formula & symmetry & functional & Voigt–Reuss–Hill shear modulus [GPa] & E$_{VRH}$ [GPa] & highest zone-center phonon frequency of the computed cell [cm^-1] & energy relative to the composition-weighted average of RhBiSe and RhBiS in their P213 forms [meV/atom] & ν$_{H}$ & longitudinal sound speed in the polycrystalline material [km/s] \\
\hline
Rh$_{4}$Bi$_{4}$Se$_{3}$S & R3, #146 & PBEsol & 61.20 & 157.3 & 286.9 & 6.534 & 0.285 & 4.434 \\